Experimentally, GeBi2Te4 (R-3m) has a = 4.322 Å (trigonal) and a density of 7.512 g/cm³ (trigonal, calculated from X-ray cell). Within r²SCAN+rVV10, rhombohedral GeBi2Te4 (R-3m) is found to have a lattice constant a of 4.331 Å, a lattice constant c of 42.06 Å, a density of 7.299 g/cm³, a mean distance to the nearest neighbour of 3.025 Å, a shortest distance from Bi to its first shell of neighbours of 3.048 Å and a longest distance from Bi to its first shell of neighbours of 3.260 Å.